DFT results

Q: What does HSE06 give for Sr vacancy in Sr2ScGaS5 (Cmc21) (site 4a at 0 0.12 0) (remark: further charges may be stable)?
A: The (2+/0) defect level above the top of the valence band is 0.64 eV.

Q: What does HSE06 give for a F dopant on a S site in S3 Sb1 Y1 (P21/m, no. 11) (site multiplicity 2, Wyckoff letter e, coordinates 0.81 0.25 0.97)?
A: The (+/-) defect level above the top of the valence band is 1.02 eV and the (+/-) defect level below the bottom of the conduction band is 0.36 eV.

Task: estimate the r²SCAN with HSE06 band edges result for a Ni dopant on a Hf site in OI-HfO2 (remark: further charges may be stable).
Answer: (4+/3+) defect level above the top of the valence band 0.54 eV

Task: estimate the r²SCAN with HSE06 band edges result for interstitial O in zircon-type ScAsO4 (I41/amd) (remark: further charges may be stable).
Answer: (3+/2+) defect level above the top of the valence band 0.11 eV

Q: What does r²SCAN with HSE06 band edges give for interstitial Hg in HgZnS2 (P-4m2) (remark: further charges may be stable)?
A: The (2+/+) defect level above the top of the valence band is 1.51 eV, the (2+/+) defect level below the bottom of the conduction band is 0.03 eV, the (+/0) defect level above the top of the valence band is 1.53 eV and the (+/0) defect level below the bottom of the conduction band is 0.01 eV.

Q: What does r²SCAN+rVV10 with HSE06 band edges give for a missing Bi atom in alpha-NaFeO2-type KBiS2 (remark: further charges may be stable)?
A: The (3+/+) defect level above the top of the valence band is 0.63 eV and the (3+/+) defect level below the bottom of the conduction band is 1.50 eV.

Q: What does HSE06 give for Se on As's site in IrAs3 (Im-3) (remark: further charges may be stable)?
A: The (+/-) defect level above the top of the valence band is 0.18 eV and the (+/-) defect level below the bottom of the conduction band is 0.57 eV.

Task: estimate the r²SCAN with HSE06 band edges result for an Al interstitial in gallium aluminum nitride GaAl2N3 (Cm, no. 8).
Answer: (3+/+) defect level above the top of the valence band 2.65 eV, (3+/+) defect level below the bottom of the conduction band 2.03 eV, (+/-) defect level above the top of the valence band 4.31 eV and (+/-) defect level below the bottom of the conduction band 0.38 eV

Task: estimate the HSE06 result for a Mn dopant on a Zn site in Ba3 N2 O1 Zn1 (P4/mmm, no. 123).
Answer: (+/0) defect level above the top of the valence band 0.78 eV, (+/0) defect level below the bottom of the conduction band 0.51 eV, (0/-) defect level above the top of the valence band 0.89 eV and (0/-) defect level below the bottom of the conduction band 0.40 eV

Task: estimate the DD-RSH-CAM result for Zn vacancy in ZnGaON (Pca21).
Answer: (-/2-) defect level above the top of the valence band 2.62 eV and (-/2-) defect level below the bottom of the conduction band 0.81 eV

Q: What does HSE06 give for a B dopant on a Mo site in 2H-MoS2 (P63/mmc, no. 194) (remark: further charges may be stable)?
A: The (0/-) defect level above the top of the valence band is 0.31 eV and the (0/-) defect level below the bottom of the conduction band is 1.03 eV.

Task: estimate the HSE06 result for a H interstitial defect in sodium platinum selenide Na2PtSe2 (Cmc21, no. 36).
Answer: (+/-) defect level above the top of the valence band 0.98 eV and (+/-) defect level below the bottom of the conduction band 0.85 eV

Task: estimate the DD-RSH-CAM result for a H interstitial defect in ordered Ga0.2Al0.8Sb (Imm2, no. 44).
Answer: (+/-) defect level above the top of the valence band 0.63 eV and (+/-) defect level below the bottom of the conduction band 1.02 eV

Q: What does DD-RSH-CAM give for a Cr dopant on a Sn site in silver cadmium tin sulfide Ag2CdSnS4 (Pc, no. 7)?
A: The (0/-) defect level above the top of the valence band is 0.88 eV and the (0/-) defect level below the bottom of the conduction band is 1.19 eV.

Task: estimate the DD-RSH-CAM result for a missing Ba atom in barium gallium tin hydride BaGaSnH (P3m1, no. 156) (remark: further charges may be stable).
Answer: (0/2-) defect level above the top of the valence band 0.11 eV and (0/2-) defect level below the bottom of the conduction band 0.70 eV

Q: What does r²SCAN with HSE06 band edges give for Nb on Sn's site in Ba6SnNb4O18 (R-3m) (remark: further charges may be stable)?
A: The (+/0) defect level above the top of the valence band is 3.98 eV and the (+/0) defect level below the bottom of the conduction band is 0.78 eV.

Task: estimate the r²SCAN with HSE06 band edges result for a Ca interstitial in calcium copper arsenide CaCuAs (P63/mmc, no. 194) (remark: further charges may be stable).
Answer: (2+/+) defect level above the top of the valence band 0.24 eV, (2+/+) defect level below the bottom of the conduction band 0.28 eV, (+/0) defect level above the top of the valence band 0.43 eV and (+/0) defect level below the bottom of the conduction band 0.09 eV

Q: What does r²SCAN with HSE06 band edges give for a missing Mg atom in double perovskite Sr2MgUO6 (remark: further charges may be stable)?
A: The (4+/2+) defect level above the top of the valence band is 0.07 eV, the (4+/2+) defect level below the bottom of the conduction band is 3.97 eV and the (2+/+) defect level above the top of the valence band is 0.57 eV.

Task: estimate the HSE06 result for an As antisite on the Se site in As1 Cu1 Ga2 Se2 (I-4m2, no. 119) (remark: further charges may be stable).
Answer: (0/-) defect level above the top of the valence band 0.52 eV and (0/-) defect level below the bottom of the conduction band 0.37 eV

Task: estimate the r²SCAN with HSE06 band edges result for a missing O atom in O9 P2 Ti2 (P-1, no. 2) (lattice site 2i, frac. coords [0.13, 0.78, 0.98]).
Answer: (2+/0) defect level above the top of the valence band 2.92 eV and (2+/0) defect level below the bottom of the conduction band 1.88 eV

Q: What does HSE06 give for a H interstitial defect in As2 Be1 Ge1 (I-42d, no. 122)?
A: The (+/-) defect level above the top of the valence band is 0.90 eV and the (+/-) defect level below the bottom of the conduction band is 0.40 eV.

Q: What does r2SCAN give for F on O's site next to a vacancy of Al in rhombohedral LaAlO3 (R-3c) (remark: the host may rearrange around F_O–v_Al(+1); a level of F_O–v_Al may be missing)?
A: The (+/2-) defect level above the top of the valence band is 0.26 eV.

Task: estimate the HSE06 result for a Mg antisite on the Sn site in magnesium mercury tin arsenide MgHgSn2As4 (I-4, no. 82) (2d site at (0, 0.5, 0.75)) (remark: further charges may be stable).
Answer: (0/2-) defect level above the top of the valence band 0.30 eV and (0/2-) defect level below the bottom of the conduction band 0.15 eV

Task: estimate the r²SCAN with HSE06 band edges result for a missing Y atom in F1 O1 Y1 (Pnma, no. 62) (remark: further charges may be stable).
Answer: (2+/+) defect level above the top of the valence band 1.14 eV, (2+/+) defect level below the bottom of the conduction band 5.51 eV, (+/0) defect level above the top of the valence band 1.26 eV, (+/0) defect level below the bottom of the conduction band 5.40 eV, (0/2-) defect level above the top of the valence band 1.79 eV and (0/2-) defect level below the bottom of the conduction band 4.86 eV